Simulation summary

## MgZn4Se3Te2 (Cm), neutral missing Se atom (next to 2 Mg and 2 Zn), 30-atom host supercell
LDA results
calculated widest DOS gap near the Fermi level EF: 1.488 eV
calculated E_LUMO − E_HOMO: 1.488 eV

## HfSnSeS3, sheet
PET-MAD-S 1.6+D3(BJ) (machine-learned potential) results
alloy formation energy referenced to the corresponding HfSnS4 and HfSnSe4 sheets: -8.132 meV per atom

## In3AlGa2P3As3 (P31m)
GFN1-xTB (tight binding) results
VRH shear modulus G: 25.61 GPa
Hill-averaged Young's modulus: 67.84 GPa
highest zone-center phonon frequency of the computed cell: 380.4 cm-1
energy relative to the composition-weighted average of InGaPAs and InAlPAs in their P3m1 forms: -14.81 meV per atom
Poisson's ratio νH in the Hill approximation: 0.324
hardness (Vickers, empirical estimate): 3.867 GPa

## MgZnSn2O6 (R3)
PBEsol results
directional harmonic mean hole mass ⟨1/mh*⟩⁻¹: 2.014 m0